## shorted metal/ferroelectric/metal capacitor with a tetragonal PbTiO3 (001) film (space group P4mm) between a SrO-ended SrRuO3(001) bottom contact and a Pt(001) top contact, 17 cation planes thick, ending in TiO2, cubic perovskite SrRuO3 and fcc Pt strained to fit the film, abrupt single-domain model, polarized away from the top interface, reached by spontaneous reversal from the opposite polarity, planes counted from the interface that the polarization points away from
r2SCAN+rVV10 results
remark: not checked against measurements
out-of-plane polar cation-anion offset in cation plane 13: 0.26 Å
out-of-plane polar cation-anion offset in cation plane 14: 0.34 Å
out-of-plane polar cation-anion offset in cation plane 15: 0.25 Å
out-of-plane polar cation-anion offset in cation plane 16: 0.32 Å
out-of-plane polar cation-anion offset in cation plane 17: 0.20 Å